Computed values

O interstitial defect in amorphous In2O3, charge -2, as an oxide ion, with O bonded to In at 2.02 Å, In at 2.04 Å, In at 2.17 Å by r2SCAN (remark: a learned potential made the glass) => highest harmonic vibrational frequency of the defect atoms (host fixed) 665 cm-1, Bader charge on that O atom -1.27 e
Cl occupying the oxygen site in amorphous 5:1:3 In-Ga-Zn oxide, charge +1, as a chloride ion, with Cl bonded to Zn at 2.57 Å, In at 2.60 Å, In at 2.73 Å, In at 2.77 Å by r2SCAN (remark: a learned potential made the glass) => highest harmonic vibrational frequency of the defect atoms (host fixed) 253 cm-1, Bader charge on that Cl atom -0.69 e
interstitial F in amorphous In-Ga-Zn oxide (In:Ga:Zn = 5:1:6), charge -1, as a fluoride ion, with F bonded to Zn at 2.07 Å, Zn at 2.11 Å, In at 2.19 Å by r2SCAN (remark: a learned potential made the glass) => highest harmonic vibrational frequency of the defect atoms (host fixed) 370 cm-1, Bader charge on that F atom -0.80 e
one added water molecule (whole or as two hydroxyls) in amorphous In-Ga oxide (In:Ga = 1:5), charge 0, as two hydroxyls, with O bonded to Ga at 1.97 Å, Ga at 2.12 Å, and O bonded to Ga at 1.93 Å, In at 2.17 Å by r2SCAN (remark: a learned potential made the glass) => highest harmonic vibrational frequency of the defect atoms (host fixed) 3634 cm-1, mean Bader charge on those oxygen atoms -1.30 e
F at an interstitial site in amorphous In-Zn oxide (In:Zn = 5:1 at. ratio), total charge -1, fluoride configuration, first shell of F: 3 In at 2.16, 2.24 and 2.27 Å by r2SCAN (remark: a learned potential made the glass) => highest harmonic vibrational frequency of the defect atoms (host fixed) 433 cm-1, Bader charge on that F atom -0.81 e
O_i in a-In-Ga-Zn-O (In:Ga:Zn = 2:1:1), charge -2, as an oxide ion, with O bonded to Zn at 1.98 Å, Zn at 2.05 Å, Zn at 2.09 Å, In at 2.23 Å by r2SCAN (remark: a learned potential made the glass) => highest harmonic vibrational frequency of the defect atoms (host fixed) 438 cm-1, Bader charge on that O atom -1.28 e
Cl occupying the oxygen site in amorphous 2:1:2 In-Ga-Zn oxide, charge +1, as a chloride ion, with Cl bonded to In at 2.54 Å, In at 2.55 Å, In at 2.63 Å by r2SCAN (remark: a learned potential made the glass) => highest harmonic vibrational frequency of the defect atoms (host fixed) 279 cm-1, Bader charge on that Cl atom -0.62 e
O at an interstitial site in amorphous Ga-Zn oxide (Ga:Zn = 1:5 at. ratio), charge -2, as an oxide ion, with O bonded to Zn at 2.00 Å, Zn at 2.06 Å, Zn at 2.17 Å, Zn at 2.27 Å, Zn at 2.44 Å by r2SCAN (remark: a learned potential made the glass) => highest harmonic vibrational frequency of the defect atoms (host fixed) 429 cm-1, Bader charge on that O atom -1.31 e